DFT results

According to DFT (r2SCAN), diffusion of nitrogen along the Σ3 (111)[1-10] symmetrical tilt grain boundary in face-centered cubic iridium (remark: this method missed its lab check) has a segregation energy referenced to the solute's lowest-energy site in bulk Ir (negative values favor segregation) of -0.08 eV.